Calculated properties

HSE06 hybrid DFT run on BaMgAu2 (R-3m, No. 166) finished: electronic density of states near the Fermi level (within about 0.2 eV) = 0.435 states/eV per atom, average band velocity magnitude at EF = 7.093 10⁵ m/s
r2SCAN meta-GGA run on IrRhCo2 (I-4m2), (100) surface, 7.2 Å film finished: electronic density of states near the Fermi level (within about 0.2 eV) = 1.061 states/eV per atom, spin polarisation in the vicinity of the Fermi level = -26.68 %, highest spin magnetic moment among all atomic sites = 2.164 Bohr magnetons
HSE12s run on (100) Fe4Pt2Pd3 surface (C2/m, No. 12), 8.0 Å thick film finished: electronic density of states near the Fermi level (within about 0.2 eV) = 0.297 states/eV per atom, spin polarisation in the vicinity of the Fermi level = -17.09 %, highest spin magnetic moment among all atomic sites = 3.667 Bohr magnetons
HISS run on (100) FeIrPt6 surface (I4/mmm, No. 139), 7.7 Å thick film finished: electronic density of states near the Fermi level (within about 0.2 eV) = 0.411 states/eV per atom, spin polarisation in the vicinity of the Fermi level = -29.15 %, highest spin magnetic moment among all atomic sites = 3.821 Bohr magnetons
rev-vdW-DF2 run on MoReS4 (Pc, No. 7), nanosheet, 1L finished: electronic density of states near the Fermi level (within about 0.2 eV) = 0.535 states/eV per atom
GGA-PBEsol run on (010) ScZrGe4 surface (Amm2, No. 38), 7.6 Å thick film finished: electronic density of states near the Fermi level (within about 0.2 eV) = 0.644 states/eV per atom
vdW-DF2 run on Nb4Ru5Zn (P4/mmm, No. 123) finished: electronic density of states near the Fermi level (within about 0.2 eV) = 1.055 states/eV per atom
v2-sregTM run on (010) NbPtGe surface (Pnma, No. 62), 7.9 Å thick film finished: electronic density of states near the Fermi level (within about 0.2 eV) = 0.824 states/eV per atom
HSE06 hybrid DFT run on (100) CaRh2Al2 surface (P4/mbm, No. 127), 7.4 Å thick film finished: electronic density of states near the Fermi level (within about 0.2 eV) = 0.310 states/eV per atom
DFT-LDA run on (100) Cs2IrCl4Br2 surface (I4/mmm, No. 139), 11.1 Å thick film finished: electronic density of states near the Fermi level (within about 0.2 eV) = 0.931 states/eV per atom, spin polarisation in the vicinity of the Fermi level = -60.97 %, highest spin magnetic moment among all atomic sites = 0.589 Bohr magnetons
vdW-DF3-opt1 run on ScHfRuCo (F-43m) finished: electronic density of states near the Fermi level (within about 0.2 eV) = 0.438 states/eV per atom, average band velocity magnitude at EF = 3.769 10⁵ m/s
HISS run on (001) Sc5S2 surface (C2/c, No. 15), 12.4 Å thick film finished: electronic density of states near the Fermi level (within about 0.2 eV) = 0.692 states/eV per atom
GGA-PBEsol run on (110) Pd5Sn surface (Cmme, No. 67), 9.1 Å thick film finished: electronic density of states near the Fermi level (within about 0.2 eV) = 0.828 states/eV per atom
GGA-PBEsol run on (11-20) PtPdNi2 surface (R-3m, No. 166), 8.0 Å thick film finished: electronic density of states near the Fermi level (within about 0.2 eV) = 1.636 states/eV per atom, spin polarisation in the vicinity of the Fermi level = -66.27 %, highest spin magnetic moment among all atomic sites = 0.926 Bohr magnetons
vdW-DF3-opt1 run on (101) BaLa2O2 surface (I4/mmm, No. 139), 8.1 Å thick film finished: electronic density of states near the Fermi level (within about 0.2 eV) = 1.082 states/eV per atom
r2SCAN meta-GGA run on (0001) EuHg3 surface (P63/mmc, No. 194), 10.1 Å thick film (remark: not the ground state) finished: electronic density of states near the Fermi level (within about 0.2 eV) = 0.760 states/eV per atom, spin polarisation in the vicinity of the Fermi level = 20.50 %, highest spin magnetic moment among all atomic sites = 7.012 Bohr magnetons